formula	system	functional	remark	thermodynamically stable charge state for all Fermi levels in the gap of amorphous InGa3Zn2O8 [e]
substitutional Ga on an Al site near the amorphous Al2O3/amorphous InGa3Zn2O8 interface	interface 2, depth 2.0 Å into a-Al2O3, 4 oxygen neighbors	TASK	one site in one model; shallow levels aren't counted	0.00
substitutional C on an O site near the amorphous HfO2/amorphous InGa3Zn2O8 interface	distance from interface 1 into the amorphous HfO2: 0.1 Å	hybrid DFT (HSE06)	one site in one model; shallow levels aren't counted; includes a wider rearrangement of the stack	6